According to rev-vdW-DF2, the band of the scissor of PH2 bonded to Si (one mode per cell) at the reacting site after the step PH3(g) → PH2* + H* (at two bonded surface atoms (bare Si and bare Si)) on otherwise hydrogen-terminated Si(110) surface (1.3 nm² cell) (remark: not checked against measurements; the product may have lower forms) has an infrared intensity I_⊥ (per cell, field perpendicular to the surface plane) of 0.4 km/mol.